Computed values

[HSE03] In₄AlSb₂P₃ [Cm, #8]: average volume per atom = 28.0 Å³ per atom
[EAM (force field)] AgCu2Al [P-6m2] (remark: without LO-TO splitting): maximum zone-center phonon frequency (no LO-TO splitting) = 266 cm^-1
[DD-r²SCANH] BeZn₃SeS₃ [Pmm2, #25]: computed band gap Eg = 4.16 eV
[HSE06+BSE] YFCl2 [P63/mmc], on the lattice of YFBr2: Eb^exc of the direct-exciton ground state = 1.370 eV, lowest dipole-allowed exciton energy = 4.997 eV, index of refraction at 589 nm (excitons included) = 1.797